Computed values

| formula | space group | system | functional | ⟨d(H–C)⟩ (defect H, 2 neighbors, 96-site cell, 1 k-point) [angstrom] |
|---|---|---|---|---|
| C | Fd-3m | Si on C's site next to interstitial H, charge +1, C1 symmetry | PBEsol at r²SCAN's lattice | 1.160 |